Computed values

| crystal | method | remark | Allen-Feldman thermal conductivity at 300 K [W/(m K)] | thermal diffusivity at 300 K [mm²/s] |
|---|---|---|---|---|
| amorphous tantalum lanthanum zinc oxide (Ta0.75La0.19Zn0.06O2.22) | r2SCAN+rVV10 | a learned potential made the glass; this method failed its lab check; its conductivities tend to be low | 0.658 | 0.295 |
| amorphous aluminum silicon titanium lanthanum oxide (Al0.58Si0.25Ti0.11La0.06O1.68) | r2SCAN+rVV10 | a learned potential made the glass; this method failed its lab check; its conductivities tend to be low | 1.10 | 0.489 |
| amorphous aluminum titanium zirconium oxide (Al0.59Ti0.29Zr0.12O1.705) | r2SCAN+rVV10 | a learned potential made the glass; this method failed its lab check; its conductivities tend to be low | 1.29 | 0.507 |
| amorphous As-Te-Se (40 at.% Te and 11 at.% Se, balance As) | r2SCAN+rVV10 | a learned potential made the glass; this method failed its lab check; its conductivities tend to be low | 0.136 | 0.105 |
| amorphous SbTe4 | r2SCAN+rVV10 | a learned potential made the glass; this method failed its lab check; its conductivities tend to be low | 0.162 | 0.143 |
| amorphous zirconium silicon yttrium oxide (Zr0.47Si0.29Y0.24O1.88) | r2SCAN+rVV10 | a learned potential made the glass; this method failed its lab check; its conductivities tend to be low | 0.855 | 0.375 |
| amorphous aluminum sodium oxide (Al0.71Na0.29O1.21) | r2SCAN+rVV10 | a learned potential made the glass; this method failed its lab check; its conductivities tend to be low | 1.14 | 0.495 |
| amorphous Sb17Ge5Se46Te32 | r2SCAN+rVV10 | a learned potential made the glass; this method failed its lab check; its conductivities tend to be low | 0.143 | 0.116 |
| amorphous niobium silicon oxide (Nb0.58Si0.42O2.29) | r2SCAN+rVV10 | a learned potential made the glass; the cells have voids; this method failed its lab check; its conductivities tend to be low | 0.693 | 0.378 |
| amorphous La53Ti47 oxide | r2SCAN+rVV10 | a learned potential made the glass; this method failed its lab check; its conductivities tend to be low | 0.788 | 0.344 |
| amorphous B0.086C0.914:H (19 at.% H, 2.886 g/cc) | r2SCAN+rVV10 | a learned potential made the glass; the glass is under strong stress; this method failed its lab check; its conductivities tend to be low | 2.07 | 1.01 |
| amorphous Hf92La8 oxide | r2SCAN+rVV10 | a learned potential made the glass; this method failed its lab check; its conductivities tend to be low | 0.854 | 0.336 |
| amorphous aluminum silicon sodium oxide (Al0.55Si0.29Na0.16O1.485) | r2SCAN+rVV10 | a learned potential made the glass; this method failed its lab check; its conductivities tend to be low | 1.01 | 0.485 |
| amorphous AsSe2S2 | r2SCAN+rVV10 | a learned potential made the glass; this method failed its lab check; its conductivities tend to be low | 0.134 | 0.0998 |
| amorphous Si24.1O57.4Na18.5 | r2SCAN+rVV10 | a learned potential made the glass; this method failed its lab check; its conductivities tend to be low | 0.800 | 0.400 |
| amorphous Si61Ti30Nb9 oxide | r2SCAN+rVV10 | a learned potential made the glass; this method failed its lab check; its conductivities tend to be low | 0.828 | 0.454 |
| amorphous Hf32.8Lu6.7O30.3N30.3 | r2SCAN+rVV10 | a learned potential made the glass; this method failed its lab check; its conductivities tend to be low | 0.810 | 0.332 |
| amorphous SiN0.124 (2.512 g/cc) | r2SCAN+rVV10 | a learned potential made the glass; this method failed its lab check; its conductivities tend to be low | 0.789 | 0.437 |
| amorphous silicon germanium titanium barium oxide (Si0.5Ge0.22Ti0.22Ba0.06O1.94) | r2SCAN+rVV10 | a learned potential made the glass; this method failed its lab check; its conductivities tend to be low | 0.700 | 0.385 |
| amorphous Se-S-Ge (30 at.% S and 16 at.% Ge, balance Se) | r2SCAN+rVV10 | a learned potential made the glass; this method failed its lab check; its conductivities tend to be low | 0.119 | 0.0939 |
| amorphous In-Si-O (cation ratio In:Si = 89:11) | r2SCAN+rVV10 | a learned potential made the glass; this method failed its lab check; its conductivities tend to be low | 0.720 | 0.298 |
| amorphous silicon lithium yttrium oxide (Si0.56Li0.29Y0.15O1.49) | r2SCAN+rVV10 | a learned potential made the glass; this method failed its lab check; its conductivities tend to be low | 0.870 | 0.403 |
| amorphous Sb-Te-Ge (34 at.% Te and 30 at.% Ge, balance Sb) | r2SCAN+rVV10 | a learned potential made the glass; this method failed its lab check; its conductivities tend to be low | 0.157 | 0.123 |
| amorphous HZO (Zr:Hf = 79:21) | r2SCAN+rVV10 | a learned potential made the glass; this method failed its lab check; its conductivities tend to be low | 0.980 | 0.386 |
| amorphous Sb44Se56 | r2SCAN+rVV10 | a learned potential made the glass; this method failed its lab check; its conductivities tend to be low | 0.175 | 0.134 |
| amorphous Ge29S71 | r2SCAN+rVV10 | a learned potential made the glass; this method failed its lab check; its conductivities tend to be low | 0.197 | 0.157 |
| amorphous silicon aluminum strontium oxide (Si0.73Al0.15Sr0.12O1.805) | r2SCAN+rVV10 | a learned potential made the glass; this method failed its lab check; its conductivities tend to be low | 0.887 | 0.484 |
| amorphous As35In17Se48 | r2SCAN+rVV10 | a learned potential made the glass; this method failed its lab check; its conductivities tend to be low | 0.168 | 0.118 |
| amorphous aluminum silicon titanium oxide (Al0.73Si0.16Ti0.11O1.635) | r2SCAN+rVV10 | a learned potential made the glass; this method failed its lab check; its conductivities tend to be low | 1.27 | 0.544 |
| amorphous Hf26.6Zr6.6Al3.9Si2O30.5N30.5 | r2SCAN+rVV10 | a learned potential made the glass; this method failed its lab check; its conductivities tend to be low | 0.795 | 0.329 |
| amorphous Te-As-Ge (32 at.% As and 31 at.% Ge, balance Te) | r2SCAN+rVV10 | a learned potential made the glass; this method failed its lab check; its conductivities tend to be low | 0.146 | 0.110 |
| amorphous Si30.8La8.7O32.1N28.4 | r2SCAN+rVV10 | a learned potential made the glass; this method failed its lab check; its conductivities tend to be low | 0.806 | 0.415 |